Calculated properties

Compound; Symmetry; Theory; Result
PtOs2La6Br3; C2/m; r²SCAN+rVV10; "ε″ (interband, 3 eV) 12; ε″ (interband, 5 eV) 7.1"
ZnAu2Ag3; Cmmm; r2SCAN; "ε″ (interband, 3 eV) 4.1; ε″ (interband, 5 eV) 4.3"
AuPd12B4; Im-3; r2SCAN; "ε″ (interband, 3 eV) 11; ε″ (interband, 5 eV) 8.4"
AgPt5Fe4; P4/mmm; r2SCAN; "ε″ (interband, 3 eV) 16; ε″ (interband, 5 eV) 6.2"
L12 RhMn3; -; r2SCAN; "ε″ (interband, 0.5 eV) 18; ε″ (interband, 0.75 eV) 21; ε″ (interband, 1 eV) 26; ε″ (interband, 1.25 eV) 30; ε″ (interband, 1.5 eV) 45; ε″ (interband, 2 eV) 28"
NbS3 (niobium trisulfide); P21/m; r²SCAN+rVV10; "ε″ (interband, 3 eV) 4.6; ε″ (interband, 5 eV) 15"
Ba2Zn3AlGe4; P-4m2; r2SCAN; "ε″ (interband, 0.5 eV) 19; ε″ (interband, 0.75 eV) 15; ε″ (interband, 1 eV) 14; ε″ (interband, 1.25 eV) 14; ε″ (interband, 1.5 eV) 15; ε″ (interband, 2 eV) 21"
ScZr2Te4; C2/m; r²SCAN+rVV10; "ε″ (interband, 0.5 eV) 24; ε″ (interband, 0.75 eV) 12; ε″ (interband, 1 eV) 12; ε″ (interband, 1.25 eV) 12; ε″ (interband, 1.5 eV) 11; ε″ (interband, 2 eV) 7.5"
Ru3FeLa2; R-3m; r2SCAN; "ε″ (interband, 0.5 eV) 96; ε″ (interband, 0.75 eV) 74; ε″ (interband, 1 eV) 61; ε″ (interband, 1.25 eV) 47; ε″ (interband, 1.5 eV) 38; ε″ (interband, 2 eV) 25"
Sn2PtSc6; P-62m; r2SCAN; "ε″ (interband, 3 eV) 11; ε″ (interband, 5 eV) 8.2"
RhY2Si3; Fmmm; r2SCAN; "ε″ (interband, 0.5 eV) 45; ε″ (interband, 0.75 eV) 28; ε″ (interband, 1 eV) 21; ε″ (interband, 1.25 eV) 18; ε″ (interband, 1.5 eV) 20; ε″ (interband, 2 eV) 17"
PtPd2Fe; P4/mmm; r2SCAN; "ε″ (interband, 0.5 eV) 49; ε″ (interband, 0.75 eV) 44; ε″ (interband, 1 eV) 46; ε″ (interband, 1.25 eV) 36; ε″ (interband, 1.5 eV) 34; ε″ (interband, 2 eV) 24"
Sc3Hf2NbN6; C2/m; r2SCAN; "ε″ (interband, 0.5 eV) 3.9; ε″ (interband, 0.75 eV) 48; ε″ (interband, 1 eV) 38; ε″ (interband, 1.25 eV) 23; ε″ (interband, 1.5 eV) 12; ε″ (interband, 2 eV) 3.9"
InTi3C2 MAX phase; -; r2SCAN; "ε″ (interband, 0.5 eV) 47; ε″ (interband, 0.75 eV) 27; ε″ (interband, 1 eV) 22; ε″ (interband, 1.25 eV) 19; ε″ (interband, 1.5 eV) 18; ε″ (interband, 2 eV) 22"
TaRh3; R-3m; r2SCAN; "ε″ (interband, 3 eV) 42; ε″ (interband, 5 eV) 11"
AgPdO5As; C2/c; r2SCAN; "ε″ (interband, 3 eV) 3.9; ε″ (interband, 5 eV) 3.2"
Al7AgSr2; P4mm; r2SCAN; "ε″ (interband, 0.5 eV) 46; ε″ (interband, 0.75 eV) 37; ε″ (interband, 1 eV) 26; ε″ (interband, 1.25 eV) 21; ε″ (interband, 1.5 eV) 24; ε″ (interband, 2 eV) 29"
V2TaB4; Immm; r2SCAN; "ε″ (interband, 0.5 eV) 53; ε″ (interband, 0.75 eV) 44; ε″ (interband, 1 eV) 34; ε″ (interband, 1.25 eV) 32; ε″ (interband, 1.5 eV) 28; ε″ (interband, 2 eV) 19"
BaCu2AlSe4; I222; r²SCAN+rVV10; "ε″ (interband, 0.5 eV) 7.3; ε″ (interband, 0.75 eV) 9.9; ε″ (interband, 1 eV) 6.0; ε″ (interband, 1.25 eV) 4.6; ε″ (interband, 1.5 eV) 2.3; ε″ (interband, 2 eV) 1.1"
SnPdCu2; Pmmn; r2SCAN; "ε″ (interband, 3 eV) 13; ε″ (interband, 5 eV) 7.1"
C15 TaV2; Fd-3m; r2SCAN; "ε″ (interband, 3 eV) 16; ε″ (interband, 5 eV) 13"
La4SbTeS2; Imma; r²SCAN+rVV10; "ε″ (interband, 0.5 eV) 37; ε″ (interband, 0.75 eV) 16; ε″ (interband, 1 eV) 8.5; ε″ (interband, 1.25 eV) 6.7; ε″ (interband, 1.5 eV) 4.9; ε″ (interband, 2 eV) 3.9"
Hf3ZrAs2P2; P3m1; r2SCAN; "ε″ (interband, 3 eV) 11; ε″ (interband, 5 eV) 9.9"
Sn4In4Ba3; Immm; r2SCAN; "ε″ (interband, 0.5 eV) 50; ε″ (interband, 0.75 eV) 36; ε″ (interband, 1 eV) 32; ε″ (interband, 1.25 eV) 32; ε″ (interband, 1.5 eV) 27; ε″ (interband, 2 eV) 21"